Calculated properties

Task: estimate the r2SCAN+rVV10 result for HgIn2NpCl6 (R3).
Answer: mean electron mass 29.00 electron masses

Task: estimate the r2SCAN+rVV10 result for Sb2TeSe2 (#62).
Answer: mean electron mass 0.21 electron masses